First-principles data

Task: estimate the r2SCAN+rVV10//rev-vdW-DF2 result for O_ad on Cp/Ru(0001) with a Cp surface density of 1.3 nm⁻² (cell cross-section 1.59 nm^2) (remark: the same calculation in rev-vdW-DF2 missed its lab check on clean surfaces; the clean surface's cell may differ in width).
Answer: change in adsorption energy from the clean surface (positive if weaker) 0.05 eV

Q: What does r2SCAN with a full core hole give for an O atom (neighbours Ga at 1.86 Å (which has 4 O), Zn at 1.93 Å (4 O), Zn at 1.98 Å (4 O), Zn at 2.27 Å (4 O); 2.73 Å from the defect) at an O vacancy (charge 0; the missing O was bonded to 1 Ga and 2 Zn; nearest metals Ga at 1.5 Å, Zn at 1.6 Å, Zn at 1.7 Å, Zn at 3.2 Å and Ga at 3.3 Å) in a-In–Ga–Zn–O with cation ratio In:Ga:Zn = 1:1:2 (convolved with a 1 eV broadening function, energies calibrated on the observed peak of ZnO) (remark: such values missed their lab check; a learned potential made the glass)?
A: The onset of the O K-edge absorption (where the cross-section reaches 0.25 Mb) is 532.63 eV, the centroid of the O K-edge absorption (over 528 to 548 eV) is 538.51 eV, the peak energy of the O K-edge absorption (1st of 2 peaks) is 534.7 eV and the peak energy of the O K-edge absorption (2nd of 2 peaks) is 544.5 eV.

Task: estimate the DFT (r2SCAN) result for P substituting for Ru at the Σ3 (112)[1-10] symmetric tilt grain boundary in CsCl-type RuAl (1.15 at/nm² of solute) (remark: not checked against measurements).
Answer: segregation energy from the same sort of site in bulk RuAl (negative if bound) (most stable site) -1.03 eV

Q: What does ωB97X-D3(BJ) give for gaseous GaH2(PH3)⁺ (singlet, cation of: dihydrido(phosphine)gallium)?
A: The Hirshfeld charge on the Ga atom is 0.60 e, the Hirshfeld charge on each lone H on the central Ga is -0.05 e and the Hirshfeld charge on the phosphine ligand is 0.51 e.

Task: estimate the scalar-relativistic MP2 result for a neutral Na atom interacting with a neutral La atom in vacuum (lowest state found, referenced to the free atoms) (remark: not checked against measurements; less sure, as one determinant describes the pair poorly).
Answer: interaction energy (2.2 Å apart) 2.148 eV, interaction energy (2.4 Å apart) 1.174 eV, interaction energy (2.6 Å apart) 0.607 eV and interaction energy (2.8 Å apart) 0.330 eV

Task: estimate the DFT (r2SCAN) result for diffusion of the Co self-interstitial in bulk fluorite CoSi2 (remark: not checked against measurements).
Answer: migration barrier 2.70 eV

Task: estimate the DFT (r2SCAN) result for a Zn atom (bonded to 3 O; 3.97 Å from the defect) at an O vacancy holding two H (charge 0; as two H on metals; the missing O was bonded to 2 Ga and 1 Zn; nearest metals Zn at 1.7 Å, Ga at 2.0 Å, Ga at 2.7 Å, Zn at 2.8 Å and Zn at 3.5 Å) in low-density a-InGaZnO₄ (ρ = 5.24 g/cm³) (remark: not checked against measurements; a learned potential made the glass; includes a lasting rearrangement of the glass; with the core hole its sign may differ).
Answer: initial-state Zn 1s binding-energy shift (relative to its element's mean in the defect-free film) 0.05 eV and initial-state Zn 1s binding-energy shift (relative to the same atom without the defect) -0.08 eV

Q: What does r2SCAN+rVV10//rev-vdW-DF2 give for the reaction MoCl4(g) + 3/2 Si2H6(g) → MoSi2(s) + SiCl4(g) + 9/2 H2(g) (remark: this method missed its lab check, putting depositions too far uphill)?
A: The electronic reaction energy is -4.52 eV, the reaction free energy with each gas at 1 bar (200 °C) is -5.74 eV, the reaction free energy with each gas at 1 bar (300 °C) is -5.96 eV and the reaction free energy with each gas at 1 bar (400 °C) is -6.19 eV.